PSc4Se3 in Pm-3m, under biaxial strain of +2% in the (111) plane
functional: DFT (r2SCAN)
lowest optical phonon at the zone centre (negative if imaginary): 81.30 cm⁻¹

Ag3O4P in P-3m1, +1% strain along the [11-20] axis, no transverse cell relaxation
functional: DFT (r2SCAN)
lowest optical phonon at the zone centre (negative if imaginary): 34.62 cm⁻¹

NbO9Sn2Sr3 in P-3m1, using the Ba3NbSn2O9 cell parameters
functional: DFT (PBEsol)
lowest optical phonon at the zone centre (negative if imaginary): -145.2 cm⁻¹

CaOSeZn in P63mc, using the CaZnOS cell parameters
functional: DFT (PBEsol)
lowest optical phonon at the zone centre (negative if imaginary): 63.69 cm⁻¹

Cd2Pt in Fm-3m
functional: PET-MAD-S 1.6 (machine-learned potential)
lowest optical phonon at the zone centre (negative if imaginary): 125.5 cm⁻¹

F in I4/m, 0.5 GPa
functional: HSE06+D3(BJ)
lowest optical phonon at the zone centre (negative if imaginary): -43.57 cm⁻¹

Ba3O9Sc4 in R-3
functional: MACE-MPA-0+D3(BJ) (machine-learned potential)
lowest optical phonon at the zone centre (negative if imaginary): 59.48 cm⁻¹

ScIn2N3 in Imm2
functional: DFT (r2SCAN)
lowest optical phonon at the zone centre (negative if imaginary): 108.7 cm⁻¹
mean electronic relative permittivity: 6.524
long-wavelength refractive index (mean over directions): 2.554